Within LDA on r²SCAN+rVV10 geometries, a substrate-free film of 6 cation layers cut parallel to (0001) from a wurtzite-type AlN crystal (P63mc) (2×2 supercell, 4 F⁻ adsorbed on the positive surface and as many H⁺ on the negative surface per 33 Å² cell) (remark: not checked against measurements; unsure, as the film's gap is nearly or fully closed in r2SCAN+rVV10; includes the effect of the field from its faces' net charge; the bare film is only metastable) is found to have an E_ads per charge pair put on the faces of the bare film by taking up HF (negative if favourable) of -3.921 eV. Within LDA on r²SCAN+rVV10 geometries, a polar o-phase (Pca21) Hf0.5Zr0.5O2 (101) film with 8 layers of metal ions and vacuum on both sides (P along c, Hf and Zr ordered on alternate planes, F⁻ adsorption on the positive side and F-for-O substitution on the negative side, 1 of each per 37 Å²) (remark: not checked against measurements; the bare film is only metastable) is found to have a per-pair energy of placing charges on the bare film's surfaces by reaction with HF and elimination of H2O (negative means energetically favourable) of -3.916 eV. Within LDA on r²SCAN+rVV10 geometries, a free-standing (100) slab of antipolar orthorhombic (Pbca) HfO2 with 6 cation layers (2 adsorbed HCl per face per 26 Å² surface unit cell, indices based on a 10.0 × 5.2 × 5.0 Å unit cell) (remark: not checked against measurements; the bare film is only metastable) is found to have a reaction energy per HCl taken up by the bare film (negative if exothermic) of -2.191 eV. Within one-shot HSE06 on r²SCAN+rVV10 orbitals and geometries, a polar o-phase (Pca21) ZrO2 (100) film with 6 layers of metal ions and vacuum on both sides (polar along c, each face carrying 1 NH3 per 26 Å² surface cell) (remark: not checked against measurements; the bare film is only metastable) is found to have a reaction energy per NH3 taken up by the bare film (negative if exothermic) of -0.893 eV. the 6-cation-layer free-standing (001) slab of C2/m θ-Al2O3 (indexed on a 11.8 × 2.9 × 5.6 Å cell, 2×1 supercell, 1 O per face each replaced by 2 F, per 34 Å² cell) was studied in r²SCAN on r²SCAN+rVV10 geometries (remark: not checked against measurements), where its formation energy of the F-substituted slab from the clean slab and HF with loss of H2O, per O replaced by 2 F (negative if favourable) equals -2.657 eV. a substrate-free film of 6 cation layers cut parallel to (0001) from a wurtzite-type ZnO crystal (P63mc) (2×2 supercell, 3 F⁻ adsorbed on the positive surface and as many H⁺ on the negative surface per 36 Å² cell) was studied in r²SCAN+rVV10 (remark: not checked against measurements; unsure, as the film's gap is nearly or fully closed in r2SCAN+rVV10; includes the effect of the field from its faces' net charge; the bare film is only metastable), where its E_ads per charge pair put on the faces of the bare film by taking up HF (negative if favourable) equals -1.948 eV.